Computed values

| compound | space group | functional | computed electronic band gap [eV] |
|---|---|---|---|
| Ba2Mn2Zn2As2Te3 | I-4m2 | HSE06 | 1.36 |